F-terminated Ge(110) with one F per top-layer Ge atom, etch step (*Ge)(*GeF)GeF2 + H(g) → (*GeF)GeHF2 + *Ge• (H• breaking the Ge-Ge back bond; once the site has reacted with 1 F2), 1.36 nm² supercell / r2SCAN+rVV10 / zero-point energy correction to the reaction energy, from separated reactants to product: 0.20 eV
a-Si:H with C_H = 10 at.% (simulation cell: H12Si108), reaction Si-Si + CH3OH → Si-OCH3 + H-Si of one molecule with one Si-Si bond, representative site, bond length 2.38 Å, first shell of attacked Si: 4 Si, first shell of leaving Si: 4 Si at 96°, 110°, 131° to the bond / r2SCAN+rVV10 (remark: a learned potential made the glass; some cells of the glass have a lower form; the search may have missed a lower form) / ΔZPE of reaction (vs. free molecule + bare glass): -0.05 eV
otherwise bare Si(001)-(2×1), reaction SnH2* → Sn* + H2(g) (elimination from an adsorbed fragment; the group's H leaves with one of its own H atoms) bridging the two atoms of one dimer (Si and Si), 2.36 nm² supercell / r2SCAN+rVV10 / ZPE contribution to the reaction energy, taken to the separated products: -0.08 eV
otherwise clean GaAs(111)B-2×2, reaction C2H5* → H* + C2H4(g) (β-hydride elimination; the group's β H atom goes to a surface As atom that is bonded to its site) at two atoms of one trimer (As-C2H5 and bare As), 1.66 nm² supercell / r2SCAN+rVV10 (remark: other bonds change too; the surface rearranged as it relaxed) / ZPE contribution to the reaction energy, taken to the separated products: -0.19 eV